First-principles data

With one-shot HSE06 on r²SCAN+rVV10 orbitals and geometries, we obtain for a free-standing (110) film of 8 cation layers cut from monoclinic (P21/c) Hf0.5Zr0.5O2 (Hf and Zr in alternate planes, with 1 NH3 taken up on each face per 38 Å² cell) (remark: not checked against measurements) a surface energy (mean of both faces, relative to the crystal and free NH3 at 0 K) of 0.90 J/m², an energy relative to the bulk monoclinic (P21/c) phase and free NH3 at 0 K of 269.2 meV per cation, an energy of the crystal that it was cut from relative to the bulk monoclinic (P21/c) phase of 0.1 meV per cation and an energy change from the bare film (per NH3 taken up, negative if favorable) of -1.288 eV.
With one-shot HSE06 on r²SCAN+rVV10 orbitals and geometries, we obtain for an antipolar o-HfO2 (100) film (Pbca, freestanding, 6 cation layers thick) (Miller indices referred to a 10.0 × 5.2 × 5.0 Å cell, under -1.5% biaxial strain, clean surfaces) (remark: not checked against measurements; it may have no barrier to the lower form; only metastable) a surface energy (mean of both faces, relative to the equally strained crystal) of 2.03 J/m² and an energy relative to the bulk monoclinic (P21/c) phase without strain of 617.6 meV per cation.
Calculations on a freestanding rutile-type SnO2 (P42/mnm) nanosheet with (100) faces and a thickness of 6 cation layers (2×1 supercell (30 Å²), on top and bottom faces alike 1 sets each of 3 O replaced by 2 N) with LDA on r²SCAN+rVV10 geometries (remark: not checked against measurements) yield a surface energy (mean of both faces, relative to the crystal and free NH3 and H2O at 0 K) of 3.57 J/m², an energy relative to the bulk rutile (P42/mnm) phase and free NH3 and H2O at 0 K of 1128.3 meV per cation, an energy change from the bare film (per 3 O replaced by 2 N, taking up NH3 and giving off H2O, negative if favorable) of 3.854 eV and a magnitude of the difference between its faces' vacuum levels of 0.00 eV.
With PBEsol on r²SCAN+rVV10 geometries, we obtain for a free-standing (101) film of 6 cation layers cut from rutile (P42/mnm) GeO2 (2×1 cell, with 1 × (O replaced by 2 F) on each face per 46 Å² cell) (remark: not checked against measurements) a surface energy (mean of both faces, relative to the crystal and free HF and H2O at 0 K) of 1.05 J/m², an energy relative to the bulk rutile (P42/mnm) phase and free HF and H2O at 0 K of 252.6 meV per cation, an energy change from the bare film (per O replaced by 2 F, taking up HF and giving off H2O, negative if favorable) of -1.617 eV and a magnitude of the difference between its faces' vacuum levels of 0.00 eV.